Computed values

| Compound | System | Functional | Remark | (0/-2) charge transition level above the VBM at -1.5% hydrostatic volume change [eV] | (0/-2) charge transition level above the VBM at +1.5% hydrostatic volume change [eV] | Thermodynamic transition level 0/-2 above the valence band edge for -2% biaxial strain on (001), in the most stable defect orientation [eV] | Defect level E(0/-2) − Ev in the most stable orientation, uniaxially stressed along [110] to -1% strain [eV] | Defect level E(0/-2) − Ev in the most stable orientation, uniaxially stressed along [110] to +1% strain [eV] |
|---|---|---|---|---|---|---|---|---|
| B1 magnesium oxide | (Ga(Mg)–H(i)) defect complex, in its lowest form at each charge | HSE06 | not checked against measurements | 6.353 | 6.129 | 6.418 | 6.265 | 6.157 |